Experimentally, MnTe (NiAs type, P63/mmc) has an ordered moment of 5 μB (for Mn). We ran HSEsol on hexagonal manganese telluride (#194) (remark: not the ground state) and found that its largest spin moment on one atom is 4.137 μB.
We ran HSE06 on rhombohedral Ru2BiScO6 (#146) and found that its largest spin moment on one atom is 0.659 μB.
We ran PBE+U on LaMn3B4O12 (R32) and found that its largest spin moment on one atom is 4.120 μB.
When NiAs-type manganese selenide (uniaxial strain ∥ [1-100]: -1%) is calculated with PBEsol, the largest spin moment on one atom is 3.908 μB.
When a sheet of MnBi2S4 (-1% biaxial strain in its plane) is calculated with AM05, the largest spin moment on one atom is 4.445 μB.
When rhombohedral MnCdLa2O6 (#148) is calculated with PBE+U, the largest spin moment on one atom is 3.100 μB.
When orthorhombic VCrNaO5 (#31) is calculated with r2SCAN, the largest spin moment on one atom is 1.220 μB.
We ran PBE on cubic Bi12Mn4La (#204) and found that its largest spin moment on one atom is 3.290 μB.